We ran DFT (r2SCAN) on Sc2Pd8Au [C2/m] and found that its colour CIELAB (L*) is 80, its colour CIELAB (a*) is 1, its colour CIELAB (b*) is 1 and its colour CIELAB (C*) is 2.
We ran DFT (r2SCAN) on La$_{4}$Sn$_{2}$Sb [I-42d] and found that its electrons per atom (filled shells, La 5d) is 2.0, its band centre from the Fermi level (filled shells, La 5d) is -1.97 eV, its electrons per atom (filled shells, La 4f) is 0.1, its band centre from the Fermi level (filled shells, La 4f) is -1.43 eV, its electrons per atom (filled shells, Sn 5s) is 1.4 and its band centre from the Fermi level (filled shells, Sn 5s) is -7.00 eV.